{"formula": "Tl3HoSc2Te6", "sg": "C2/m", "xc": "r²SCAN+rVV10 shifted to the HSE06 gap", "refractive index at 589 nm (nearly perpendicular to the ab plane)": 3.82, "refractive index at 589 nm (along b)": 3.90, "refractive index at 589 nm (at 3° from a)": 3.90}
{"formula": "tetragonal CaF4Mn", "sg": "I4/mcm", "xc": "r²SCAN+U", "bulk over shear modulus": 2.37, "longitudinal sound speed [km/s]": 5.42, "transverse sound speed [km/s]": 2.82, "mean sound speed [km/s]": 3.16, "Debye temperature [K]": 403, "minimum lattice thermal conductivity [W/(m K)]": 1.1}